compound	symmetry	case	method	remark	maximum stable charge state [e]	minimum stable charge state [e]
Ga3AlP4	P-43m	Pb on Ga's site, an ordered alloy	DD-RSH-CAM	this method missed its lab check	1	-1